Computed values

Task: estimate the r2SCAN meta-GGA result for trigonal Zn<sub>2</sub>Cu<sub>2</sub>S<sub>3</sub> [P3m1, No. 156].
Answer: density 4.69 g/cm³ and cohesive energy 3.40 eV/atom